Simulation summary

When unstrained CdO (rock-salt, Fm-3m) is measured, the density is 8.15 g/cm³. With r²SCAN, we obtain for rock-salt CdO ((001) plane strained biaxially by -0.8%) a crystal density of 8.153 g/cc, an average nearest-neighbour interatomic distance of 2.343 Å, a shortest O nearest-neighbour distance of 2.343 Å, a first-shell O bond distance (max.) of 2.381 Å and a perpendicular strain ε⊥ along the (001) normal of 0.814 %.
With HSE, we obtain for Sn₂ZnO₂Cl₂ [C2/m, No. 12] a crystal density of 4.579 g/cc, an average nearest-neighbour interatomic distance of 2.217 Å, a cell length a of 11.84 Å, a cell parameter along the b axis of 3.589 Å, a c-axis lattice parameter of 8.172 Å and an angle β between the conventional lattice vectors a and c of 122.1 degrees.